Crystal; Symmetry; Theory; Largest lasting magnetic moment of any d shell in the paramagnetic regime [μB]; max. d-shell μ_inst [μB]; Effective mass enhancement
Zr₄Ru; R3̄m, No. 166; PBEsol+DMFT; 0.042; 1.501; 1.014